Formula & Space group & Functional & Remark & Result \\
\hline
CaLa5Au6 & Immm & r²SCAN & - & spectral width of the indefinite-permittivity range 0.00 eV; absorptive part ε2 of the interband dielectric function averaged from 800 to 2500 nm 27 \\
SrPtP2O7 & Imma & HSE06 & - & theoretical E_gap 2.26 eV \\
Y3Mg2Ir2PtZn & Amm2, no. 38 & r²SCAN & - & B0 103 GPa \\
Mg4Ag2Zn3 & P-3m1 & r²SCAN & - & avg. Bader vol. (Mg) 6.3 Å^3; avg. Bader vol. (Ag) 29.9 Å^3; avg. Bader vol. (Zn) 23.7 Å^3 \\
NbCuGe2 & P4/nmm & r²SCAN & - & shear modulus G 86.6 GPa; modulus of elasticity in tension 219 GPa; Poisson's ratio 0.26; density 8.27 g/cc; K 152 GPa; AU 0.18 \\
calcium copper fluoride (CaCuF6) & R-3m, no. 166 & r²SCAN & - & mean net atomic charge of Ca from Bader analysis 1.76 e; mean net atomic charge of Cu from Bader analysis 1.81 e; mean net atomic charge of F from Bader analysis -0.60 e \\
TaRu4Ga3 intermetallic & I4/mmm, no. 139 & r²SCAN & - & elastic stiffness C11 408 GPa; elastic stiffness C12 153 GPa; elastic stiffness C13 169 GPa; elastic stiffness C33 399 GPa; elastic stiffness C44 121 GPa; elastic stiffness C66 112 GPa \\
RbEu3F10 & Fm-3m & r²SCAN & - & electron DOS mass mde 24 mₑ; conduction band effective density of states Nc at 300 K 2.9e+21 per cm³; CB1–CB2 separation within the CBM spin channel 0.00 eV; energy offset to the CBM of the other spin channel 3.76 eV; DOS effective mass m*_DOS (holes) 40 mₑ; effective valence band density of states (300 K) 6.4e+21 per cm³ \\
C21H28Cl6O3 & P1, no. 1 & HSE06 & - & theoretical E_gap 3.94 eV \\
Ti6SiC4 & Cmcm, no. 63 & r²SCAN & metallic, and in good metals electrons carry most of the heat & ratio of bulk modulus to shear modulus 1.38; longitudinal speed of sound 9.30 km/s; shear sound velocity 5.65 km/s; average sound velocity 6.24 km/s; Debye temperature 817 K; theoretical minimum κL 2.2 W/(m K) \\
gallium antimonide (GaSb) & R-3m, no. 166 & r²SCAN+rVV10 & - & mean net atomic charge of Ga from Bader analysis 0.26 e; mean net atomic charge of Sb from Bader analysis -0.26 e \\
C18H15F4IrNO & P-1, no. 2 & r²SCAN+rVV10 & - & mean net atomic charge of N from Bader analysis -1.25 e; mean net atomic charge of H from Bader analysis 0.04 e; mean net atomic charge of Ir from Bader analysis 0.60 e; mean net atomic charge of C from Bader analysis 0.22 e; mean net atomic charge of O from Bader analysis -1.21 e; mean net atomic charge of F from Bader analysis -0.68 e \\
potassium cerium plutonium sulfide (K3CePu2S6) & C2/m, no. 12 & r²SCAN+rVV10 & - & dNN(Pu–S) 2.82 angstrom; dNN(Ce–S) 2.86 angstrom; dNN(K–S) 3.17 angstrom \\
AgS2O6F2 & P-1, no. 2 & r²SCAN+rVV10 & - & elastic stiffness C24 -6.5 GPa; elastic stiffness C25 -2.0 GPa; elastic stiffness C26 1.3 GPa; elastic stiffness C34 4.6 GPa; elastic stiffness C35 -1.5 GPa; elastic stiffness C36 0.1 GPa \\
SrMnPF & P4/nmm, no. 129 & r²SCAN & - & dNN(Mn–P) 2.45 angstrom; dNN(Sr–F) 2.47 angstrom \\
cobalt platinum telluride (Co2PtTe6) & P-31m, no. 162 & r²SCAN+rVV10 & - & avg. Bader vol. (Co) 12.2 Å^3; avg. Bader vol. (Pt) 20.9 Å^3; avg. Bader vol. (Te) 27.4 Å^3 \\
gadolinium rhodium silicide (GdRhSi) & Pnma, no. 62 & r²SCAN & - & net magnetization 0.00 μ_B/atom \\
Ti5MoPt2 intermetallic & I4/mmm, no. 139 & r²SCAN & - & shear modulus G 60.6 GPa; modulus of elasticity in tension 163 GPa; Poisson's ratio 0.34; density 9.48 g/cc; K 171 GPa; AU 0.22 \\
Lu6Ni2Sn intermetallic & Immm, no. 71 & r²SCAN & - & Lu 5d electron count per atom (filled states) 2.1; EF-referenced center of mass of the occupied Lu 5d partial DOS -1.88 eV; Lu 4f electron count per atom (filled states) 14; EF-referenced center of mass of the occupied Lu 4f partial DOS -5.07 eV; Ni 3d electron count per atom (filled states) 8.8; EF-referenced center of mass of the occupied Ni 3d partial DOS -2.21 eV \\
SrIrO4 & Pbcm & HSE06 & - & magnitude of the largest Ir magnetic moment within atomic spheres 1.00 Bohr magnetons; magnitude of the largest O magnetic moment within atomic spheres 0.41 Bohr magnetons \\
lithium radium rhodium fluoride (LiRaRhF6) & P312, no. 149 & r²SCAN & - & avg. Bader vol. (Li) 3.1 Å^3; avg. Bader vol. (Ra) 30.3 Å^3; avg. Bader vol. (Rh) 12.1 Å^3; avg. Bader vol. (F) 15.7 Å^3 \\
TiHTeI & R3m & r²SCAN+rVV10 & - & effective mass of conduction electrons within the a–b plane 1.2 mₑ; me*[001] 0.83 mₑ \\
Pd2TaGa & P4/mmm & r²SCAN & - & palladium 4d density of states at the Fermi energy per eV per palladium atom 0.31; tantalum 5d density of states at the Fermi energy per eV per tantalum atom 1.00; gallium 4s density of states at the Fermi energy per eV per gallium atom 0.073; gallium 4p density of states at the Fermi energy per eV per gallium atom 0.33 \\
HfTiNi2Cu2Al2 & P-4m2, no. 115 & r²SCAN & - & E_f -0.50 eV atom⁻¹ \\
BaRh2Bi2 intermetallic & P21/m, no. 11 & r²SCAN+rVV10 & - & free-carrier plasma frequency 3.32 eV; √⟨v_F²⟩ 4.32 ×10⁵ m/s; product of electrical resistivity ρ and carrier mean free path λ 20.9 ×10⁻¹⁶ Ω m²; smallest principal plasma frequency 1.99 eV; largest intraband plasma frequency 4.22 eV; resistivity scaling figure of merit ρλ for the best axis 13.2 ×10⁻¹⁶ Ω m² \\
NaErSe2 & R-3m & GW (G0W0 from r²SCAN) & 4f levels left out & theoretical Eg^dir 4.58 eV; quasiparticle residue at the top of the valence band 0.79; renormalisation factor Z at the conduction-band minimum 0.80 \\
K2CuP2O7 & Pnma & r²SCAN & - & B0 37 GPa \\
CeCoSb2 & P4/nmm & r²SCAN & - & ε″ (interband, 3 eV) 11; ε″ (interband, 5 eV) 8.0 \\
potassium copper aluminum fluoride (KCuAlF6) & Pnma, no. 62 & r²SCAN+U & - & dNN(Al–F) 1.79 angstrom; dNN(Cu–F) 1.88 angstrom; dNN(K–F) 2.79 angstrom \\
C4H6F4O2 & P21/c, no. 14 & HSE06 & - & theoretical E_gap 7.93 eV \\
LaCu6Zn6 intermetallic & Immm, no. 71 & r²SCAN & - & principal EFG component Vzz at the La site 9.12 ×10²¹ V/m²; asymmetry parameter of the electric field gradient at La 0.05; size of the La NMR quadrupolar coupling CQ 45.4 MHz; highest nuclear quadrupole resonance frequency of lanthanum 9.73 MHz \\
LiTiO2 & P-1 & r²SCAN+U & - & elastic stiffness C44 57.4 GPa; elastic stiffness C55 60.7 GPa; elastic stiffness C66 77.2 GPa; elastic stiffness C14 -22.8 GPa; elastic stiffness C15 -8.5 GPa; elastic stiffness C16 10.3 GPa \\